Simulation summary

formula; space group; system; theory; remark; highest zone-center phonon [cm-1]
Mg2Zn3Se4Te; R3m; -3.6% uniaxial strain along [1-100], other dimensions held; SevenNet-l3i5 (machine-learned potential); without LO-TO splitting; 312
Y3NiAl5; P-62m; -; PBEsol; without LO-TO splitting; 327
Na2SnTeO6; R-3; -; CAM-B3LYP+SOC; without LO-TO splitting; 865
Mg3ZnIn2; P4/mmm; -; HSE06; without LO-TO splitting; 197
chalcopyrite copper aluminum telluride; -; +1.5% biaxial strain in the (100) plane; PBEsol; without LO-TO splitting; 312
SnSi2; C2/m; -; PET-OMAD-S (machine-learned potential); without LO-TO splitting; 482
GaAl2B2N5; Cm; -; HSE06; without LO-TO splitting; 1028
vanadium monoboride; Pnma; -; HSE06; without LO-TO splitting; 802
Cs4Cu3Ag; Pmm2; -1% biaxial strain in the (001) plane; PET-OMat-S (machine-learned potential); without LO-TO splitting; 187
B6P2AsSb3; P3m1; -0.8% biaxial strain in the (10-10) plane; PBEsol; without LO-TO splitting; 762
AgZn3InS5; P1; at 1 GPa; r2SCAN; without LO-TO splitting; 352
RhCuAg4; Pmmm; -; PBEsol; without LO-TO splitting; 206